## non-crystalline SiO₂ with 4.1 surface OH groups per square nanometer, reaction O-H* + Hf(NMe2)4 → O-Hf(NMe2)3* + HNMe2 (Hf(NMe2)4 = tetrakis(dimethylamido)hafnium) at a full inhibitor layer of butylphosphonic acid (bound by BuPO3H2 + OH* → PC4H10O3* + H2O; 3.4 per nm²), less one molecule per cell,, 1.45 nm² surface unit cell
rev-vdW-DF2//r²SCAN+rVV10 results
remark: not checked against measurements; a higher saddle may lie on the way; an unconfirmed saddle; one patch of a glass that a learned potential made; the slab has a lower form
ΔETS (vs. separated reactants): -0.69 eV
ΔE‡ (from the adsorbed state): 0.55 eV